DFT results

With rev-vdW-DF2, we obtain for HfO3 in Cmcm, orthorhombic (-1% biaxial strain in the (010) plane) an electron effective mass of 0.97 m_e.
With DFT (PBEsol), we obtain for Na4K2I5Cl in C2/m, monoclinic (+3.6% shear strain between [010] and [001]) an electron effective mass of 0.30 m_e.
Calculations on In5SbSe9 in P31m, trigonal with r²SCAN+D3(BJ) yield an electron effective mass of 0.48 m_e.
With DFT (PBEsol), we obtain for Mn3WO6 in R-3, rhombohedral (-0.5% uniaxial strain along [11-20]) (remark: not the ground state; doubtful: the gap is so narrow that the bands may be inverted) an electron effective mass of 1.68 m_e.